Simulation summary

* triclinic Hf₃Ge [P1, No. 1], neutral vacancy on the hafnium sublattice (next to 3 Ge and 10 Hf), hafnium-rich, 32 atoms/cell: r2SCAN-L (remark: doubtful: it includes the strain energy of another functional's geometry) formation energy E_f 2.92 eV
* monoclinic SiGe [C2, No. 5], neutral vacancy on the silicon sublattice (site 1 of 3), germanium-rich, 30 atoms/cell: r2SCAN formation energy E_f 3.48 eV
* monoclinic MgAu₆Zn₅ [C2/m, No. 12], neutral vacancy on the zinc sublattice (site 2 of 3), relative to the pure elements, supercell of 24 atoms: PET-OMat-S (machine-learned potential) formation energy E_f 0.48 eV
* orthorhombic Ba₃Ti₂SnO₉ [Cmm2, No. 35], neutral vacancy on the oxygen sublattice (next to 2 Ti), relative to the pure elements, supercell of 30 atoms: PBEsol formation energy E_f 5.90 eV